First-principles data

DFT-r2SCAN run on Ba2In4GeSn3 (P-4m2), neutral In-on-Sn antisite (5-fold site), 30-atom cell finished: average outward breathing displacement of the defect's nearest neighbours = -0.043 Å, largest displacement of a host atom = 0.049 Å
PBEsol+DMFT run on Ni₆IrCa₃B₂ (C2/m, No. 12), C_{B}, 1/6 substitution finished: largest paramagnetic-state d-shell local moment at long times = 0.050 Bohr magnetons, largest instantaneous d-electron local moment = 1.005 Bohr magnetons
DFT-PBEsol run on Ga₂ZnAg₄Ca (R-3m, No. 166), (10-10) surface plane, 3.9 Å slab finished: average nearest-neighbor distance ⟨dNN⟩ = 2.638 Å, film thickness measured between the outermost atomic centers = 3.527 Å, minimum distance between any two atoms = 2.503 Å
DFT-r2SCAN run on NbZr₃Si₄C₈ (Pm, No. 6) finished: lattice parameter a = 5.672 Å, unit cell dimension b = 3.247 Å, length of lattice vector c = 11.01 Å
DFT-r2SCAN run on HfSeTe (P3m1, No. 156) finished: electronic density of states near the Fermi level (within about 0.4 eV) = 0.158 states/eV per atom
PET-MAD-S 1.6+D3(BJ) (machine-learned potential) run on AsP₅ (Cm, No. 8), two-dimensional (2D) nanosheet, 1 monolayer finished: ΔHf = 0.13 eV per atom
r2SCAN+D3(BJ) run on VMoS₃Se (Pmm2, No. 25), neutral Se_{S} (site 3 of 3), 24-atom supercell, elemental reference states finished: defect formation enthalpy ΔHf = 0.49 eV
DFT-r2SCAN run on CoNiCuAl2 (P3m1), Au substituting for Cu, 1 in 6 finished: electronic density of states near the Fermi level (within about 0.4 eV) = 0.577 states/eV per atom
optB88-vdW run on Ni3In (P63/mmc), (0001) surface, 10.4 Å film finished: electron work function = 4.73 eV
DFT-HSE06 run on Ta₂BaKO₆ (Fm-3m, No. 225), neutral Nᵢ, supercell of 30 atoms finished: electronic density of states near the Fermi level (within about 0.4 eV) = 0.122 states/eV per atom
DFT-r2SCAN run on Pb₃Fe₂TaO₉ (P-3m1, No. 164), neutral Va_{Fe}, supercell of 30 atoms finished: electronic density of states near the Fermi level (within about 0.4 eV) = 0.345 states/eV per atom, spin polarization around the Fermi energy = 7.27 %, total spin moment ms of the cell = 10.64 Bohr magnetons, maximum local spin moment = 3.814 Bohr magnetons
r2SCAN+D3(BJ)-ATM run on antiperovskite AuRb₃O, Ag_{Au}, 1/7 substitution (remark: doubtful: it includes the strain energy of another functional's geometry) finished: ΔE_sub = 0.89 eV
DFT-PBEsol run on SnPb₄S₄Se (C2/m, No. 12), neutral Hᵢ, 30-atom supercell, elemental reference states finished: defect formation enthalpy ΔHf = 1.25 eV
r2SCAN+rVV10 run on CoRu₄Hf₅ (P4/mmm, No. 123), (110) surface plane, 9.1 Å slab finished: theoretical E_gap = 0.00 eV
DFT-r2SCAN run on U₂SbN₂ (I4/mmm, No. 139) finished: electronic density of states near the Fermi level (within about 0.4 eV) = 0.909 states/eV per atom, spin polarization around the Fermi energy = 91.68 %, maximum local spin moment = 1.325 Bohr magnetons
vdW-DF-C09 run on Sn₃AlIr₄La₂ (P-4m2, No. 115), neutral Va_{La}, supercell of 30 atoms finished: electronic density of states near the Fermi level (within about 0.4 eV) = 0.606 states/eV per atom